CuCo (10-10) (P-3m1, no. 164) (thickness t = 6.4 Å) was studied in GGA-PBEsol, where its DOS near EF (about ±0.2 eV) equals 0.808 states/eV per atom, its spin polarization ratio near the Fermi energy equals -58.37 % and its highest spin moment of any atom equals 1.734 Bohr magnetons.

Within GGA-PBEsol, rutile-type RhO2 (100) (thickness t = 11.2 Å) is found to have a DOS near EF (about ±0.2 eV) of 0.839 states/eV per atom.

A film with its surfaces parallel to the (010) planes of MoW (approx. thickness: 9 Å, orientation: {110} (parent cubic basis), substitution: Nb for outermost Mo) was studied in GGA-PBE, where its DOS near EF (about ±0.2 eV) equals 0.705 states/eV per atom.

RuMo (11-20) (P-6m2, no. 187) (thickness t = 9.6 Å) was studied in LDA (VWN), where its DOS near EF (about ±0.2 eV) equals 1.029 states/eV per atom.